Simulation summary

## Ac3SiSe2 (Immm)
r2SCAN+rVV10 results
occupied Se 4p band center relative to the Fermi level: -4.16 eV

## Hg2PaBr5 (I4/mmm)
r2SCAN+rVV10 results
occupied Br 4p band center relative to the Fermi level: -3.41 eV

## Y2Ni3CuP4 (P-4m2)
DFT-r2SCAN results
occupied P 3p band center relative to the Fermi level: -4.88 eV

## InTaSe2 (P-6m2)
DFT-r2SCAN results
occupied Se 4p band center relative to the Fermi level: -3.55 eV